Calculated properties

Formula & Space group & Case & Theory & Lowest zone-center optical phonon frequency (negative if imaginary) [cm^-1] \\
\hline
Nb₂Ru & P3̄m1, #164 & at 4 gigapascals & DFT-PBEsol & 171.2 \\